At the r2SCAN level, Al1 In2 O6 Sc1 (R3, rhombohedral) shows a calculated bandgap energy of 3.27 eV.

At the rev-vdW-DF2 level, the Sb_Ge defect (site 2 of 2) in Bi1 Ge2 In1 Se5 (P3m1, trigonal) (25% Sb) shows a cell parameter a of 4.028 angstrom, an avg. dopant–NN distance (3 neighbors) of 2.804 angstrom and a relative change in volume per atom of 0.993 %.

According to PBE, Ge2 Ni2 Pd1 Pt1 Si2 (Pm, monoclinic) has a density of electronic states g(E) within roughly 0.4 eV on either side of the Fermi level of 0.290 states/eV per atom.

According to MACE-MPA-0 (machine-learned potential), the (0001) surface of WMo3 (R-3m) (4.5 Å film) has a surface formation energy of 3.25 J m⁻².

At the PBE level, the V_P⁰ defect (next to 3 Mo, 1 Ta and 2 W) in Mo2 P4 Ta1 W1 (Cm, monoclinic) (24-atom cell) shows an average outward displacement of the defect's nearest neighbors of 0.017 angstrom and a largest displacement of a host atom of 0.070 angstrom.

According to PBE, a Hf1 O4 Ti1(0 0 1) slab (P2/c, monoclinic) (10.1 Å film) has an ionization potential of 6.00 eV.

According to PBEsol+D3(BJ), a F4 Hg1 Zn1(1 0 0) slab (Cmmm, orthorhombic) (3.5 Å film) has an ionization potential of 6.64 eV.

According to LDA, a Fe1 Na1 O2(11-20) slab (R-3m, rhombohedral) (5.7 Å film) has a net magnetization of 0.53 μB/atom.

According to PBE, the (010) surface of GaAlN2 (Cm) (7.9 Å film) has an ionization potential of 5.71 eV.

At the PBE level, the Cu_i⁰ defect in C4 Si3 Ti1 (R3m, rhombohedral) (32-atom cell, from the pure elements) (remark: doubtful: it includes the strain energy of another functional's geometry) shows an E_f of 3.19 eV.

At the PET-OMat-S (machine-learned potential) level, an In1 Y2(10-10) slab (P6_3/mmc, hexagonal) (13.8 Å film) shows a surface formation energy of 1.01 J m⁻².

At the PBEsol level, an alpha-ZnCl2(1 1 0) slab (9.7 Å film) shows an average nearest-neighbor distance ⟨d_NN⟩ of 2.213 angstrom, an extent of the slab's atomic coordinates along the surface normal of 9.080 angstrom and a minimum interatomic distance of 2.096 angstrom.